{"formula": "trigonal cesium hexafluorohafnate", "sg": "#164", "xc": "r²SCAN", "me* [mₑ]": 0.94}
{"formula": "FeNi5Pt6", "sg": "Immm", "xc": "r²SCAN", "computed band gap with SOC [eV]": 0.00}